* NbP in Pnma: PBEsol near-Fermi-level density of states (DOS, window half-width ≈ 0.2 eV) 0.386 states/eV per atom
* NiPtGeSi in Pmn21: PBEsol near-Fermi-level density of states (DOS, window half-width ≈ 0.2 eV) 0.287 states/eV per atom
* TaMoSe2Te2 in P-6m2, +3.6% biaxial strain in the (0001) plane, other dimensions held: rev-vdW-DF2 near-Fermi-level density of states (DOS, window half-width ≈ 0.2 eV) 0.603 states/eV per atom, ⟨σ∥⟩ (tension positive) 4.646 GPa
* TaNb3As2P2 in Cm, +1% (001) biaxial strain: r²SCAN (remark: doubtful) near-Fermi-level density of states (DOS, window half-width ≈ 0.2 eV) 0.150 states/eV per atom